{"compound": "In2 Mg6 N1", "space_group": "Fm3̄m, no. 225", "system": "neutral antisite In on the N sublattice, pure-element reservoirs, 72-atom supercell", "method": "DFT-LDA", "remark": "doubtful: it includes the strain energy of another functional's geometry", "formation energy [eV]": 3.39}
{"compound": "Pt1 S1 Se3 Zr1", "space_group": "Pm, no. 6", "system": "ultrathin sheet, 3-layer-thick film", "method": "r²SCAN+D3(BJ)", "remark": "doubtful", "E_vac − E_CBM [eV]": 4.84}
{"compound": "C1 V2", "space_group": "P3̄m1, no. 164", "system": "Cl at the C position, 1-in-9 replacement", "method": "HSE12+SOC", "density of electronic states g(E) within roughly 0.4 eV on either side of the Fermi level [states/eV per atom]": 0.366}
{"compound": "In1 O3 Sb1", "system": "ultrathin sheet", "method": "GGA-PBEsol", "E_vac − E_CBM [eV]": 2.32}
{"compound": "Sb1 Ta1 Ti1", "space_group": "I4/mmm, no. 139", "method": "PET-MAD-S 1.6 (machine-learned potential)", "single-crystal elastic constant C11 [GPa]": 119.8, "single-crystal elastic constant C12 [GPa]": 121.8, "single-crystal elastic constant C13 [GPa]": 84.00, "single-crystal elastic constant C33 [GPa]": 229.3, "single-crystal elastic constant C44 [GPa]": 41.30}
{"compound": "Al1 As2 Ti6", "space_group": "P31m, no. 157", "system": "neutral antisite Al on the As sublattice, 27-atom supercell", "method": "GGA-PBEsol", "density of electronic states g(E) within roughly 0.4 eV on either side of the Fermi level [states/eV per atom]": 0.764}
{"compound": "rock-salt indium phosphide", "system": "Ca at the In position, 1-in-16 replacement", "method": "HSE06 hybrid DFT", "density of electronic states g(E) within roughly 0.4 eV on either side of the Fermi level [states/eV per atom]": 0.416}
{"compound": "Pd1 Si2 Zr2", "space_group": "Immm, no. 71", "system": "neutral antisite Pd on the Si sublattice, 35-atom supercell", "method": "r2SCAN meta-GGA", "mean outward NN displacement Δr around the defect [Å]": 0.089, "maximum change in position of a host atom [Å]": 0.109}
{"compound": "Mn1 O6 Pb1 Po1", "space_group": "P312, no. 149", "method": "mBJ", "largest atomic spin magnetic moment [Bohr magnetons]": 2.523}
{"compound": "V4Ru3Co", "space_group": "P4/mmm", "method": "r²SCAN+rVV10", "density of electronic states g(E) within roughly 0.4 eV on either side of the Fermi level [states/eV per atom]": 0.950, "spin polarization near the Fermi level [%]": 58.90, "largest atomic spin magnetic moment [Bohr magnetons]": 1.502}
{"compound": "ordered In₀.₈Ga₀.₂P", "space_group": "I4̄, no. 82", "method": "PET-MAD-S 1.6+D3(BJ) (machine-learned potential)", "bulk modulus B_0 [GPa]": 69}
{"compound": "Ag2 Ge1 S4 Sr1", "space_group": "Pmn2₁, no. 31", "method": "GGA-PBEsol", "lowest q = 0 optical phonon frequency ν_opt (minus sign if imaginary) [1/cm]": 22.14}